Simulation summary

crystal  system  theory  remark  energy of the substitutional N above the most stable state of N there [eV]  energy of the interstitial N above the most stable state of N there [eV]
intergranular nitrogen diffusion along the Σ3(111)[1$\bar{1}$0] symmetrical tilt boundary in fcc iridium  -  r²SCAN  this method missed its lab check  0.80  0.00
N diffusion along the Σ13 (510)[001] symmetric tilt grain boundary in bcc Mo  -  GGA-PBEsol  the same calculation in r2SCAN missed its lab check  1.12  0.00
N migration along the Σ5 (210)[001] symmetric tilt grain boundary in fcc Au  -  r²SCAN  this method missed its lab check  0.08  0.00
N diffusion along the (20-21)[1-210] symmetric tilt grain boundary in hcp Ru  -  r²SCAN  this method missed its lab check  1.53  0.00
N diffusion along the coincidence interface of Cu(111) with N-terminated TiN(111)  matched at 4:3 surface cells, rotated by 30°, TiN strained by -2.4% and -2.4%  RPBE  the same calculation in r2SCAN missed its lab check; an idealized interface  0.05  0.00